First-principles data

## Pca2_1 Hf₀.₅Zr₀.₅O₂:(Gd,Ga) with 6.25% Gd and 6.25% Ga on the cation sublattice and 3.12% charge-compensating V_O on the O sublattice, zero stress, single Hf₁₄Zr₁₄Gd₂Ga₂O₆₂ SQS, lowest-energy unconstrained switching path found, 32 f.u. reversed
r2SCAN meta-GGA results
remark: not checked against measurements; may be too low
polarization reversal barrier: 60.4 meV per formula unit

## reactant complex for MoCl₅ + cyclo[NHSiH₂NHSiH₂] → Mo(NHSiH₂NHSiH₂Cl)Cl₄ in the gas phase, doublet; second reactant: a molecular model of a silazane ring of two Si; surface modeled: silicon nitride
r2SCAN-D4//ωB97X-D3(BJ) results
remark: not checked against measurements; a structure keeps a stray imaginary mode
enthalpy at 298 K with respect to the infinitely separated reactants: -82.9 kJ/mol

## atomic C adsorbed on Si-terminated C49-TiSi2(021) (axes a < c < b)
rev-vdW-DF2 results
shortest C–Si bond length between adsorbate and surface: 1.78 Å
shortest C–Ti bond length between adsorbate and surface: 2.20 Å

## alpha-titanium, Ge-vacancy complex (V_Ti–Ge_Ti), in the most stable geometry along its diffusion pathway
DFT (PBEsol) results
m_loc (solute): 0.0 μB
defect-induced change in total magnetic moment: 0.0 μB

## clean W(110), Hf atom (bonded to 4 Br, and to W of the surface) of intact adsorbed HfBr4, at a coverage of 0.88/nm²
PBEsol ΔSCF on r2SCAN+rVV10 geometries results
remark: not checked against measurements; at best metastable, as a reacted form is lower; less sure for a transition metal in a compound
Hf 4f7/2 chemical shift from hafnium bonded to 4 Br in the free HfBr₄ molecule, vacuum-referenced by adding the adsorbate-free surface's work function: -3.40 eV

## gaseous Al(iPr)Cl2, name: dichloro(isopropyl)aluminium
ωB97M-V//ωB97X-D3(BJ) results
vertical ionization energy: 10.02 eV
adiabatic ionisation energy: 9.00 eV

## amorphous InGaZnO4 of low density (5.53 g/cm³), O atom (bonded to 3 In and 1 Ga; 3.41 Å from the defect) at an O vacancy holding two H (charge +2; as one H on metal and a hydroxyl; the missing O was bonded to 1 In, 1 Ga and 1 Zn; nearest metals Zn at 1.9 Å, In at 2.1 Å, Ga at 2.7 Å, Zn at 3.4 Å and Zn at 3.4 Å)
r2SCAN meta-GGA results
remark: not checked against measurements; a learned potential made the glass; without the cell's charged background, about 0.2 eV higher per unit of positive charge; with the core hole its sign may differ
initial-state chemical shift of the O 1s binding energy from its mean in the defect-free film: 0.73 eV
initial-state contribution to the O 1s binding energy shift, referenced to the same atom with no defect present: 0.17 eV

## O-site vacancy in amorphous quaternary In–Ga–Zn–O, In:Ga:Zn = 1:1:2, S6 (162-atom structural model)
r2SCAN + transition-state theory results
remark: a learned potential made the glass; not checked against measurements
log10 of the defect diffusion coefficient in cm²/s for charge state +2 at 100 °C: -18.1
log10 of the defect diffusion coefficient in cm²/s for charge state +2 at 200 °C: -14.6
log10 of the defect diffusion coefficient in cm²/s for charge state +2 at 300 °C: -12.3
log10 of the defect diffusion coefficient in cm²/s for charge state +2 at 400 °C: -10.7

## c-boron nitride, F replacing N (F_N), charge state +1, 1 unpaired electron, free-carrier scattering neglected, defect concentration 1 × 10²⁰ cm⁻³
HSE06 (partly with r2SCAN force constants) + T-matrix and Boltzmann transport results
remark: the same calculation in r2SCAN missed its lab check on dopants that give free carriers; leaves out scattering by the defect's spin or reorientation; from a small supercell, whose images affect the defect strongly; rough, as an atom is too loosely held to be harmonic; rough, as its distortion may be an artifact of one k-point
κ_lat at room temperature with the defects modeled as pure mass disorder: 849 W m⁻¹ K⁻¹

## gaseous Si(SiH3)Cl2, name: dichloro(silyl)silicon
ωB97X-D3(BJ) results
Si–Si separation: 2.334 Å
silicon–chlorine distance (centre to ligand): 2.056 Å
Cl-Si-Cl angle (at the central atom): 108 degrees
Cl-Si-Si angle (at the central atom): 109 degrees

## H-transfer step from adsorbed CHOH to the Ir(111) surface, CHOH* → HCO* + H*
r2SCAN+rVV10//rev-vdW-DF2 results
remark: the same calculation in rev-vdW-DF2 missed its lab check
intrinsic activation energy of the surface step, from the adsorbed reactant: 0.44 eV

## LaCl₃(101̄0) slab, reaction La* + 3 Cl* + 3 CH4(g) → La vacancy + La(CH3)3(g) + 3 HCl(g) at a top La atom (originally bonded to 8 Cl), lateral cell area of 1.96 nm²
HSE06-D3(BJ)//r2SCAN+rVV10 results
remark: r2SCAN+rVV10 missed its lab check on which materials etch
overall reaction energy per atom removed: 13.35 eV

## an α-In2Se3-type monolayer of Ga2Se3, lowest form kept from a search in a 1×2 cell, on the polar form's lattice, space group Pm
r2SCAN+rVV10 results
remark: not checked against measurements; only roughly relaxed, and may have returned to the polar or another known form
ΔE_tot w.r.t. the polar polymorph: 7.00 meV per 5-atom cell
magnitude of the electrostatic potential step across it: 1.120 V
thickness between the outermost atomic planes: 7.22 Å

## Al_3 cluster on the clean m-HfO₂(1̄11) surface, lowest-energy flat-lying configuration
r2SCAN+rVV10 results
shortest Al-Al internuclear distance in the cluster: 2.74 Å
d_min(O_surf): 1.84 Å
Bader charge transfer from the cluster to the support (positive when the cluster loses electrons): 1.54 e
net Hirshfeld spin moment of the cluster: 0.7 μB
metal–support adhesion energy of the whole cluster, with the free cluster held in its adsorbed shape (positive if bound): 4.79 eV

## gas-phase dissociative ionization e⁻ + BH2(NMe2) → BH2 + NMe2⁺ + 2 e⁻
CCSD(T)//ωB97X-D3(BJ) results
remark: not checked against measurements; a ground state's spin is unsure; the ion is taken intact, though it has a lower isomer
thermochemical threshold E_th(0 K): 14.62 eV

## [ZrCl(OH)(H₂O)₆]2+ (solvent: water), DD-8 geometry, singlet
B3LYP-D4/C-PCM with 12 explicit outer waters results
mean distance from zirconium to the coordinated chlorine atoms: 2.556 Å
average Zr–O(hydroxide) bond length: 2.034 Å
⟨r(Zr–OH2)⟩: 2.293 Å
number of H-bonds donated by the solute to the outer waters: 10
number of hydrogen bonds donated to the solute by outer-shell water molecules: 2

## amorphous indium gallium oxide with an atomic In:Ga ratio of 1:2, O atom (bonded to 3 Ga; 3.27 Å from the defect) at an O vacancy holding two H (charge +2; as one H on metal and a hydroxyl; the missing O was bonded to 4 Ga; nearest metals Ga at 1.8 Å, Ga at 2.0 Å, Ga at 2.2 Å, Ga at 2.2 Å and Ga at 3.3 Å)
LAK on r2SCAN geometries results
remark: such values missed their lab check; a learned potential made the glass
C_Q(¹⁷O): 4.38 MHz

## gas-phase reaction Hf(iPr)(NMe2)3 → Hf(NMe2)3 + iPr
PBE0-D3(BJ) results
reactant Hf-C distance to the leaving group: 2.251 Å
total Mayer-Wiberg bond order to the leaving ligand: 0.74
relaxed stretching force constant of the bond being broken: 170 N/m
sum of Bader atomic charges over the leaving ligand in the reactant: -0.59 e
vertical electronic dissociation energy (unrelaxed fragments): 332 kJ/mol

## Cl in place of one Si atom 0.6 Å below the Si-terminated hexagonal MoSi2(10-11) surface, Cl moves off-site on relaxation
RPBE on rescaled rev-vdW-DF2 geometries results
remark: the same calculation in rev-vdW-DF2 missed its lab check on pure metals
E_f(Cl_Si) vs. HCl(g) − 0.5 H₂(g) and solid Si: 0.26 eV
segregation energy ΔE_seg referenced to a like site 4.5 Å beneath the surface (negative values favour this site): -4.55 eV

## diamond cubic Si (Fd-3m), interstitial Nb, charge 0, spin 1/2, about C3v symmetry, nucleus: Si with 4 Si at 2.31 to 2.35 Å, 4.84 Å from the atom with the most spin
DD-PBE0 on HSE06 geometries results
remark: sensitive to the k-mesh; the isotropic part lacks core polarization
A_iso(²⁹Si): -47.1 MHz
axial component b of the ²⁹Si hyperfine tensor (A∥ = a + 2b): -4.79 MHz

## excess Co atom in non-crystalline Al₂O₃, charge state +3, ground-state site in each structural model, averaged over models
r2SCAN meta-GGA results
remark: a learned potential made the glass; an electronic state is unsure
Bader effective charge of Co, positive for electron loss: 1.61 e
N↑ − N↓: 3.5 μB

## β-Ga2O3 (C2/m), Mn on Ga's site, on the Ga site with 6 O neighbours at a mean 2.00 Å, net spin 3 μB at charge +1 and 4 μB at charge 0
r2SCAN meta-GGA results
remark: this method missed its lab check
charge-state transition level (+1/0) referenced to the VBM: 1.87 eV
charge-state transition level (+1/0) under the CBM: 1.15 eV

## two-atom system of uncharged Ti and Cd in free space, different orbitals for different spins, lowest state found
scalar-relativistic r2SCAN results
net number of unpaired spins at a separation of 0.7 Å: 4
net number of unpaired spins at a separation of 0.8 Å: 4
net number of unpaired spins at a separation of 0.9 Å: 4
net number of unpaired spins at a separation of 1 Å: 4
net number of unpaired spins at a separation of 1.1 Å: 4
net number of unpaired spins at a separation of 1.2 Å: 4

## the seventh intermediate in the aqueous cleavage of the Si-N bond of Si(NH2)2F-NHSiH3 (a cluster model of silicon nitride) by H2O2 (keeping its O-O bond), 3 further explicit waters, etchant at 1 mol/L, associative path; at this point: adduct
B3LYP-D4/C-PCM results
Si(central)–N(leaving) bond length: 1.991 Å

## Al(CH₃) adsorbed on θ-CuAl₂(001) with Al termination
rev-vdW-DF2 results
shortest Al–Cu bond length between adsorbate and surface: 2.49 Å
shortest adsorbate-surface Al-Al bond length: 2.66 Å
Al–C bond length in the adsorbate: 1.98 Å
C–H bond length in the adsorbate: 1.10 Å

## splitting of a free IrF₃(NH₂) molecule into neutral IrF₂(NH₂) and F fragments
r2SCAN-D4//ωB97X-D3(BJ) results
remark: not checked against measurements
bond dissociation energy at 0 K: 4.06 eV

## wurtzite-type AlN, (0001) film, -2% biaxial strain, homogeneous polarization switching via the h-BN-like structure
r2SCAN meta-GGA results
remark: not checked against measurements
polarization reversal barrier: 611.4 meV per formula unit

## non-crystalline In–Ga–Zn oxide with [In]:[Ga]:[Zn] = 1:3:2, O atom (neighbours Ga at 1.84 Å (which has 4 O), In at 2.10 Å (5 O), Zn at 2.13 Å (4 O); 2.56 Å from the defect) at interstitial H (charge 0; as H on metal; nearest metals Zn at 1.9 Å, Zn at 2.5 Å, Ga at 2.5 Å, Zn at 2.7 Å and Ga at 3.0 Å)
LAK on r2SCAN geometries results
remark: a learned potential made the glass; the structure isn't a minimum in HSE06; this form is never the stable one in HSE06
site-projected s spin magnetisation (PAW sphere): 0.004 electrons
spin-up minus spin-down p occupancy of the atom's PAW sphere: 0.063 electrons

## In₂O₃ in the amorphous phase, O atom (bonded to 4 In at 2.14 to 2.25 Å), quenched structure 4, no defects
r2SCAN with semicore states results
remark: such values missed their lab check; a learned potential made the glass
C_Q(¹⁷O): 2.57 MHz

## fluorine interstitial (F_i) in a-In-Ga-Zn-O with In:Ga:Zn = 3:1:1, site where it relaxes to a fluoride ion in the -1 charge state, d(F–In) = 2.15, 2.27, 2.38 Å, E_F = E_C, μ_F = ½E(F₂)
HISS results
remark: a learned potential made the glass; not checked against measurements; one site in one model; includes a lasting rearrangement of the glass
defect formation energy, q = -1: -3.42 eV

## the Al adatom on Al/Ru-terminated Os2Al3-type Ru2Al3(112), ideal cut, lowest-energy termination
r2SCAN + transition-state theory with r2SCAN vibrations results
remark: this method missed its lab check on pure metals' adatoms; uses lower magnetic states in which it wasn't relaxed; this ideal face wouldn't be stable in equilibrium
base-10 logarithm of the defect diffusion coefficient (cm²/s) parallel to [1̄10] at 300 °C: -9.9

## non-crystalline Si₃N₄ with 4.3 surface NH₂ and 4.3 surface NH per square nanometer, reaction [C5H7O2]* + Hf(MeCp)2Me(OMe) → Me* + [C5H7O2]Hf(MeCp)2(OMe) (Hf(MeCp)2Me(OMe) = methoxo(methyl)bis(methylcyclopentadienyl)hafnium) at a full inhibitor layer of acetylacetone (enol) (bound by Hacac + NH2* → C5H7O2* + NH3; 3.4 per nm²), less one molecule per cell,, at a gas pressure of 10 Pa, in a 1.16 nm² simulation cell
transition-state theory on rev-vdW-DF2//r2SCAN+rVV10 results
remark: not checked against measurements; a higher saddle may lie on the way; an unconfirmed saddle; its edge-sharing tetrahedra may be unusually reactive; one patch of a glass that a learned potential made; the slab has a lower form; with estimated vibrations
log10 of the net turnover frequency in s⁻¹ at 150 °C, neglecting competing reactions: -37.1
log10 of the net turnover frequency in s⁻¹ at 250 °C, neglecting competing reactions: -31.0
log10 of the net turnover frequency in s⁻¹ at 350 °C, neglecting competing reactions: -26.8